With DFT (r2SCAN), we obtain for Cr2IrB2 in No. 71 a plasma energy of 3.73 eV, a root-mean-square Fermi velocity of 3.48 ×10⁵ m/s, a ρλ of 13.9 ×10⁻¹⁶ Ω m², a lowest Drude plasma frequency of 2.62 eV, a Drude plasma energy (maximum over directions) of 4.80 eV and a resistivity scaling figure of merit ρλ for the best axis of 9.90 ×10⁻¹⁶ Ω m². With DFT (r2SCAN), we obtain for VMo2 in No. 63 a plasma energy of 6.27 eV, a root-mean-square Fermi velocity of 6.77 ×10⁵ m/s, a ρλ of 9.23 ×10⁻¹⁶ Ω m², a lowest Drude plasma frequency of 5.71 eV, a Drude plasma energy (maximum over directions) of 6.58 eV and a resistivity scaling figure of merit ρλ for the best axis of 8.40 ×10⁻¹⁶ Ω m². With r2SCAN+U+rVV10, we obtain for Rb3AgMn2Br9 in P-3m1 a plasma energy of 1.56 eV, a root-mean-square Fermi velocity of 4.49 ×10⁵ m/s, a ρλ of 96.8 ×10⁻¹⁶ Ω m², a lowest Drude plasma frequency of 1.54 eV, a Drude plasma energy (maximum over directions) of 1.57 eV and a resistivity scaling figure of merit ρλ for the best axis of 95.4 ×10⁻¹⁶ Ω m². With r2SCAN+rVV10, we obtain for Y4Se3S2 in No. 12 a plasma energy of 3.39 eV, a root-mean-square Fermi velocity of 5.73 ×10⁵ m/s, a ρλ of 25.7 ×10⁻¹⁶ Ω m², a lowest Drude plasma frequency of 2.96 eV, a Drude plasma energy (maximum over directions) of 3.78 eV and a resistivity scaling figure of merit ρλ for the best axis of 21.5 ×10⁻¹⁶ Ω m². With DFT (r2SCAN), we obtain for La2CP in No. 1 a plasma energy of 1.07 eV, a root-mean-square Fermi velocity of 1.68 ×10⁵ m/s, a ρλ of 75.5 ×10⁻¹⁶ Ω m², a lowest Drude plasma frequency of 0.74 eV, a Drude plasma energy (maximum over directions) of 1.34 eV and a resistivity scaling figure of merit ρλ for the best axis of 51.2 ×10⁻¹⁶ Ω m². Calculations on MnRhPdIn in No. 119 with DFT (r2SCAN) yield a plasma energy of 3.34 eV, a root-mean-square Fermi velocity of 6.51 ×10⁵ m/s, a ρλ of 29.5 ×10⁻¹⁶ Ω m², a lowest Drude plasma frequency of 3.05 eV, a Drude plasma energy (maximum over directions) of 3.85 eV and a resistivity scaling figure of merit ρλ for the best axis of 22.8 ×10⁻¹⁶ Ω m². Calculations on La6Ni2N in No. 14 with DFT (r2SCAN) yield a plasma energy of 1.72 eV, a root-mean-square Fermi velocity of 1.98 ×10⁵ m/s, a ρλ of 35.5 ×10⁻¹⁶ Ω m², a lowest Drude plasma frequency of 1.58 eV, a Drude plasma energy (maximum over directions) of 1.83 eV and a resistivity scaling figure of merit ρλ for the best axis of 32.6 ×10⁻¹⁶ Ω m². With r2SCAN+rVV10, we obtain for La4SnAsSe2 in No. 10 a plasma energy of 3.12 eV, a root-mean-square Fermi velocity of 6.19 ×10⁵ m/s, a ρλ of 31.3 ×10⁻¹⁶ Ω m², a lowest Drude plasma frequency of 3.09 eV, a Drude plasma energy (maximum over directions) of 3.17 eV and a resistivity scaling figure of merit ρλ for the best axis of 31.1 ×10⁻¹⁶ Ω m². With DFT (r2SCAN), we obtain for NiPdGa in Cm a plasma energy of 4.97 eV, a root-mean-square Fermi velocity of 5.81 ×10⁵ m/s, a ρλ of 12.0 ×10⁻¹⁶ Ω m², a lowest Drude plasma frequency of 3.34 eV, a Drude plasma energy (maximum over directions) of 6.35 eV and a resistivity scaling figure of merit ρλ for the best axis of 7.59 ×10⁻¹⁶ Ω m². With r2SCAN+U, we obtain for BaNbV2O8 in No. 164 a plasma energy of 1.44 eV, a root-mean-square Fermi velocity of 2.94 ×10⁵ m/s, a ρλ of 71.7 ×10⁻¹⁶ Ω m², a lowest Drude plasma frequency of 0.27 eV, a Drude plasma energy (maximum over directions) of 1.76 eV and a resistivity scaling figure of merit ρλ for the best axis of 48.3 ×10⁻¹⁶ Ω m². With r2SCAN+rVV10, we obtain for Ba6PI3Br2 in C2/m a plasma energy of 2.85 eV, a root-mean-square Fermi velocity of 4.96 ×10⁵ m/s, a ρλ of 31.6 ×10⁻¹⁶ Ω m², a lowest Drude plasma frequency of 2.68 eV, a Drude plasma energy (maximum over directions) of 2.99 eV and a resistivity scaling figure of merit ρλ for the best axis of 29.5 ×10⁻¹⁶ Ω m². With DFT (r2SCAN), we obtain for Sc2Ni12Si7 in No. 147 a plasma energy of 2.37 eV, a root-mean-square Fermi velocity of 3.09 ×10⁵ m/s, a ρλ of 28.3 ×10⁻¹⁶ Ω m², a lowest Drude plasma frequency of 2.16 eV, a Drude plasma energy (maximum over directions) of 2.75 eV and a resistivity scaling figure of merit ρλ for the best axis of 22.0 ×10⁻¹⁶ Ω m². With r2SCAN+rVV10, we obtain for Rh2Se in No. 63 a plasma energy of 2.75 eV, a root-mean-square Fermi velocity of 3.44 ×10⁵ m/s, a ρλ of 26.4 ×10⁻¹⁶ Ω m², a lowest Drude plasma frequency of 0.80 eV, a Drude plasma energy (maximum over directions) of 3.63 eV and a resistivity scaling figure of merit ρλ for the best axis of 16.3 ×10⁻¹⁶ Ω m². With DFT (r2SCAN), we obtain for TiV2AuN in P4/mmm a plasma energy of 3.02 eV, a root-mean-square Fermi velocity of 3.56 ×10⁵ m/s, a ρλ of 19.9 ×10⁻¹⁶ Ω m², a lowest Drude plasma frequency of 2.70 eV, a Drude plasma energy (maximum over directions) of 3.17 eV and a resistivity scaling figure of merit ρλ for the best axis of 18.6 ×10⁻¹⁶ Ω m². Calculations on Sr3Ag2In in P4/mmm with DFT (r2SCAN) yield a plasma energy of 4.46 eV, a root-mean-square Fermi velocity of 6.10 ×10⁵ m/s, a ρλ of 17.8 ×10⁻¹⁶ Ω m², a lowest Drude plasma frequency of 3.47 eV, a Drude plasma energy (maximum over directions) of 4.89 eV and a resistivity scaling figure of merit ρλ for the best axis of 14.5 ×10⁻¹⁶ Ω m². Calculations on Fe3Ga2 in No. 166 with DFT (r2SCAN) yield a plasma energy of 3.90 eV, a root-mean-square Fermi velocity of 4.12 ×10⁵ m/s, a ρλ of 15.9 ×10⁻¹⁶ Ω m², a lowest Drude plasma frequency of 3.60 eV, a Drude plasma energy (maximum over directions) of 4.46 eV and a resistivity scaling figure of merit ρλ for the best axis of 13.0 ×10⁻¹⁶ Ω m². With DFT (r2SCAN), we obtain for La2Au3ZnIn4 in No. 115 a plasma energy of 4.65 eV, a root-mean-square Fermi velocity of 6.58 ×10⁵ m/s, a ρλ of 15.8 ×10⁻¹⁶ Ω m², a lowest Drude plasma frequency of 3.80 eV, a Drude plasma energy (maximum over directions) of 5.02 eV and a resistivity scaling figure of merit ρλ for the best axis of 13.9 ×10⁻¹⁶ Ω m². With r2SCAN+rVV10, we obtain for La2NTe in No. 129 a plasma energy of 3.61 eV, a root-mean-square Fermi velocity of 5.41 ×10⁵ m/s, a ρλ of 21.0 ×10⁻¹⁶ Ω m², a lowest Drude plasma frequency of 1.50 eV, a Drude plasma energy (maximum over directions) of 4.29 eV and a resistivity scaling figure of merit ρλ for the best axis of 15.0 ×10⁻¹⁶ Ω m². Calculations on Fe16SiC4 in No. 12 with DFT (r2SCAN) yield a plasma energy of 2.80 eV, a root-mean-square Fermi velocity of 2.42 ×10⁵ m/s, a ρλ of 17.8 ×10⁻¹⁶ Ω m², a lowest Drude plasma frequency of 2.66 eV, a Drude plasma energy (maximum over directions) of 2.99 eV and a resistivity scaling figure of merit ρλ for the best axis of 16.1 ×10⁻¹⁶ Ω m². With DFT (r2SCAN), we obtain for NbCuAl in No. 107 a plasma energy of 4.66 eV, a root-mean-square Fermi velocity of 5.37 ×10⁵ m/s, a ρλ of 12.7 ×10⁻¹⁶ Ω m², a lowest Drude plasma frequency of 2.59 eV, a Drude plasma energy (maximum over directions) of 5.40 eV and a resistivity scaling figure of merit ρλ for the best axis of 9.58 ×10⁻¹⁶ Ω m². Calculations on Ca2Pt4Zn5 in No. 69 with DFT (r2SCAN) yield a plasma energy of 3.90 eV, a root-mean-square Fermi velocity of 7.06 ×10⁵ m/s, a ρλ of 24.4 ×10⁻¹⁶ Ω m², a lowest Drude plasma frequency of 2.15 eV, a Drude plasma energy (maximum over directions) of 5.56 eV and a resistivity scaling figure of merit ρλ for the best axis of 13.2 ×10⁻¹⁶ Ω m². Calculations on La2CoCuN in P4/mmm with DFT (r2SCAN) yield a plasma energy of 3.28 eV, a root-mean-square Fermi velocity of 3.67 ×10⁵ m/s, a ρλ of 18.3 ×10⁻¹⁶ Ω m², a lowest Drude plasma frequency of 3.02 eV, a Drude plasma energy (maximum over directions) of 3.75 eV and a resistivity scaling figure of merit ρλ for the best axis of 13.3 ×10⁻¹⁶ Ω m². With DFT (r2SCAN), we obtain for ordered Mg0.5Zn0.5Ag in No. 119 a plasma energy of 7.29 eV, a root-mean-square Fermi velocity of 12.6 ×10⁵ m/s, a ρλ of 12.2 ×10⁻¹⁶ Ω m², a lowest Drude plasma frequency of 5.79 eV, a Drude plasma energy (maximum over directions) of 7.94 eV and a resistivity scaling figure of merit ρλ for the best axis of 10.8 ×10⁻¹⁶ Ω m². With DFT (r2SCAN), we obtain for YScZn2Sn2 in P63/mmc a plasma energy of 2.26 eV, a root-mean-square Fermi velocity of 4.97 ×10⁵ m/s, a ρλ of 48.9 ×10⁻¹⁶ Ω m², a lowest Drude plasma frequency of 1.75 eV, a Drude plasma energy (maximum over directions) of 2.47 eV and a resistivity scaling figure of merit ρλ for the best axis of 41.6 ×10⁻¹⁶ Ω m².